First-principles data

Hf2CoCuSn2 (I-42d) was studied in r2SCAN meta-GGA, where its net magnetic moment μ equals 0.00 μB per atom.